DFT results

| crystal | space group | case | functional | refractive index at 589 nm, if that lies below the direct gap | birefringence at 589 nm, if that lies below the direct gap |
|---|---|---|---|---|---|
| BeB2O4 | Pc | gap: HSE06, wavelength: 589, thickness: 500 | r2SCAN with independent particles and HSE06's gap, at 589 nm | 1.68 | 0.005 |
| V₂MgSe₃ | P6₃/mcm, no. 193 | gap: HSE06, wavelength: 589, thickness: 500 | r2SCAN+rVV10 with independent particles and HSE06's gap, at 589 nm | 2.77 | 0.127 |
| chalcopyrite LISe | I4̄2d, no. 122 | gap: G0W0, wavelength: 589, thickness: 500 | r2SCAN with independent particles and G0W0's gap, at 589 nm | 2.36 | 0.010 |
| tetragonal hafnium dioxide | - | gap: HSE06, wavelength: 589, thickness: 500 | r2SCAN with independent particles and HSE06's gap, at 589 nm | 2.14 | 0.094 |
| Mg₃Cs₂Te₄ | Ibam, no. 72 | gap: G0W0, wavelength: 589, thickness: 500 | r2SCAN+rVV10 with independent particles and G0W0's gap, at 589 nm | 2.15 | 0.002 |
| CaBeC₂O₆ | C222₁, no. 20 | gap: HSE06, wavelength: 589, thickness: 500 | r2SCAN with independent particles and HSE06's gap, at 589 nm | 1.53 | 0.084 |
| Cs2AuI | Fm-3m | gap: G0W0, wavelength: 589, thickness: 500 | r2SCAN with independent particles and G0W0's gap, at 589 nm | 1.94 | 0.000 |